Simulation summary

With SevenNet-0 (machine-learned potential), we obtain for orthorhombic AlRh2Pt3 (No. 65) a volume of 14.8 Å³/atom. Calculations on Ta2MoS5Se (Cm) with rVV10 yield a density of states within about 0.2 eV of the Fermi level of 0.653 states/eV per atom.